At the r2SCAN meta-GGA level, a single manganese impurity atom in AlB2-type scandium diboride (remark: it replaces Sc) shows an E_sol at the solubility limit of 0.99 eV, a volume difference relative to the pure host of -5.5 Å³ per solute atom and a solute magnetic moment of 3.4 Bohr magnetons.